{"formula": "tetragonal GeO₂", "case": "Cd_Ge", "xc": "HSE06", "remark": "the host's gap may be too narrow", "(-1/0) thermodynamic transition level above the valence band edge [eV]": 0.71, "(-1/0) thermodynamic transition level below the conduction band edge [eV]": 3.06, "(-2/-1) thermodynamic transition level above the valence band edge [eV]": 1.44, "(-2/-1) thermodynamic transition level below the conduction band edge [eV]": 2.33}
{"formula": "uncovered (110) face of tungsten", "case": "surface W atom (bonded to H and 10 W; level with the adsorbate-free surface's top heavy atom) beside intact adsorbed ZnEt2, coverage 0.88 × 10¹⁴ cm⁻²", "xc": "r2SCAN on r2SCAN+rVV10 geometries", "remark": "at best metastable, as a reacted form is lower", "ground-state partial charge on W from Bader analysis [e]": 0.03, "final-state Bader charge of W, including the core-hole charge [e]": -0.54}
{"formula": "4H-SiC", "sg": "P63mc", "case": "C on Si's site next to Mg on Si's site, on the quasi-cubic site of Si and the quasi-cubic site of Si, net spin 1 μB at charge -1 and 0 μB at charge -2", "xc": "HISS", "remark": "from an extrapolated curve; such barriers missed their lab check, and real ones can be far lower", "classical hole trapping barrier from configuration-coordinate potential energy curves, defect charge -2 before capture [eV]": 1.36}
{"formula": "Ga-Zn-O in the amorphous phase (Ga:Zn at. ratio 5:1)", "case": "Zn atom (bonded to 4 O; 3.19 Å from the defect) at interstitial H (charge -1; as a hydroxyl; nearest metals Ga at 2.5 Å, Ga at 2.8 Å, Ga at 2.8 Å, Ga at 2.8 Å and Zn at 3.2 Å)", "xc": "r²SCAN", "remark": "not checked against measurements; a learned potential made the glass; metals trap two of the electrons; without the cell's charged background, about 0.2 eV higher per unit of positive charge; with the core hole its sign may differ", "initial-state Zn 1s core-level binding energy shift relative to the Zn average in the defect-free film [eV]": 0.53, "defect-induced initial-state shift in the Zn 1s binding energy of the same atom [eV]": 0.18}
{"formula": "the reaction CH3CH2OH* → CH2CH2OH* + H* on Mo(110) precovered with 10.7 CO per nm²", "case": "1.12 nm² cell", "xc": "RPBE//rev-vdW-DF2", "remark": "not checked against measurements", "surface reaction energy ΔE, each adsorbate in its own cell [eV]": 0.89}
{"formula": "ZnO", "sg": "P63mc", "case": "Sn on Zn's site at the threading edge (a-type) dislocation, Burgers vector 1/3⟨11-20⟩, line along [0001], glide plane (1-100), core structure: 8 ring, one defect per 10.4 Å of line", "xc": "r²SCAN", "remark": "not checked against measurements", "core-site defect level (+2/0) above bulk E_v [eV]": 1.13}
{"formula": "monoclinic ZrO2", "sg": "P21/c", "case": "vanadium (V, which isn't a vacancy) on Zr's site, net spin 1 μB at charge +2 and 0 μB at charge +1", "xc": "HISS + one-dimensional multiphonon theory with HSE06 coupling", "remark": "the same atoms are lower as another defect; the host also self-traps holes; such values missed their lab check badly, and real capture can be far faster", "direct multiphonon hole capture cross-section at 300 K, charge state +1 [cm²]": 5.5e-18}
{"formula": "monoclinic HfO₂", "case": "Al_Hf-Cuᵢ, charge -1, spin 1/2, about C1 symmetry, nucleus: Cu with 2 O at 1.92 to 1.95 Å, 1 Al at 2.53 Å and 3 Hf at 2.60 to 2.84 Å, part of the defect and with the most spin", "xc": "HSE06", "remark": "transition-metal guests' couplings missed their lab check; this charge is never the stable one", "Fermi contact contribution to the ⁶³Cu hyperfine coupling [MHz]": 1794, "axial hyperfine parameter b of copper-63 (A∥ = a_iso + 2b) [MHz]": 51.4}